First-principles data

Compound, Symmetry, Theory, Result
Li2LaGaO4 (lithium lanthanum gallium oxide), No. 121, DFT (PBEsol), elastic constant C13 82.02 GPa; elastic constant C33 130.5 GPa; elastic constant C44 47.24 GPa; Poisson's ratio (Hill average) 0.312; longitudinal speed of sound in a polycrystal 5.917 km/s; transverse speed of sound in a polycrystal 3.092 km/s
Li2InAlSe4 (lithium indium aluminum selenide), No. 82, DFT (PBEsol), elastic constant C13 31.99 GPa; elastic constant C33 49.85 GPa; elastic constant C44 22.88 GPa; Poisson's ratio (Hill average) 0.317; longitudinal speed of sound in a polycrystal 3.734 km/s; transverse speed of sound in a polycrystal 1.933 km/s
SnHf2SSe5, No. 156, rVV10, elastic constant C13 12.11 GPa; elastic constant C33 39.29 GPa; elastic constant C44 8.50 GPa; Poisson's ratio (Hill average) 0.257
CaLa2Zn, P4/mmm, DFT (PBEsol), elastic constant C13 20.90 GPa; elastic constant C33 26.21 GPa; elastic constant C44 24.70 GPa; Poisson's ratio (Hill average) 0.252; longitudinal speed of sound in a polycrystal 3.117 km/s; transverse speed of sound in a polycrystal 1.795 km/s
Al3InAs2Sb2, No. 160, DFT (PBEsol), elastic constant C13 31.64 GPa; elastic constant C33 111.4 GPa; elastic constant C44 26.27 GPa; Poisson's ratio (Hill average) 0.277; Vickers hardness (empirical estimate) 4.543 GPa; longitudinal speed of sound in a polycrystal 4.664 km/s
W-Pt-Cu compound WPt2Cu, No. 123, rev-vdW-DF2, elastic constant C13 190.1 GPa; elastic constant C33 308.2 GPa; elastic constant C44 133.4 GPa; Poisson's ratio (Hill average) 0.300; longitudinal speed of sound in a polycrystal 4.600 km/s; transverse speed of sound in a polycrystal 2.458 km/s
MoSiSb, No. 107, DFT (PBEsol), elastic constant C13 81.99 GPa; elastic constant C33 201.5 GPa; elastic constant C44 71.80 GPa; Drude plasma energy (mean over directions) 5.957 eV; Drude plasma energy (in the basal plane) 5.555 eV; Drude plasma energy (along c) 6.689 eV
Hf-Rh-Pt-Ga compound HfRhPtGa, No. 119, DFT (PBEsol), "elastic constant C13 167.2 GPa; elastic constant C33 322.1 GPa; elastic constant C44 65.71 GPa; Drude plasma energy (mean over directions) 2.479 eV; Drude plasma energy (along c) 3.335 eV; resistivity times mean free path, ρλ (mean over directions) 47.13 10⁻¹⁶ Ω m²"